r2SCAN with HSE06 band edges gives Mn on Zn's site in Sr2ZnMoO6 in I4/m an E(+/2+) - E_VBM of 2.87 eV, an E_CBM - E(+/2+) of 0.77 eV, an E(0/+) - E_VBM of 2.98 eV and an E_CBM - E(0/+) of 0.67 eV. HSE06 gives ordered CdTe0.875Se0.125(110) in F-43m (top layer a half-occupied layer of Cd4Te4, then Cd4Te3Se, from the bulk band edges) an electron affinity (EA) of 4.52 eV. r2SCAN with HSE06 band edges gives Sb on Te's site in LiVO2(TeO3) in P212121 (in the growth that favours it most) a ΔEf(q = +1) with the Fermi energy at the VBM of -0.32 eV and a ΔEf(q = -1) with the Fermi energy at the VBM of 3.14 eV. r2SCAN+rVV10 predicts that Ni1 Te2 in P-3m1 has an exfoliation energy per unit area of 35.8 meV/Å², an E_exfoliation of 153 meV atom⁻¹, a monolayer DOS at EF of 0.56 per eV per atom, a monolayer work function of 4.60 eV and a monolayer thickness between outermost atomic centers of 2.74 angstrom. r2SCAN gives the (100) surface of In2GeS4 in Pnma (ending in S over Ge, from the bulk band edges) an E_vac − E_VBM of 5.85 eV. r2SCAN predicts that a hole trapped by its own lattice distortion in F4 Mg1 Sr1 in Cmc21 has a trapping energy E_trap of 2.20 eV, an energy level above the valence band maximum of 5.31 eV and a distortion energy E_dist of 3.11 eV. HSE06 predicts that a random alloy of Ag0.75Cu2.25PS4 in Pmn21 has a computed fundamental gap including spin–orbit effects of 2.28 eV, a computed minimum direct energy gap of 2.40 eV and a computed bowing constant of the band gap of 0.55 eV. r2SCAN with HSE06 band edges predicts that the point defect Sr_Ag in Ag5 O4 P1 Se1 in P4/nmm (2c position, (x, y, z) = (0.25, 0.25, 0.03), growth chemical potentials minimizing the defect's E_form) (remark: further charges may be stable) has a defect formation energy E^f for a mid-gap Fermi level of 1.72 eV.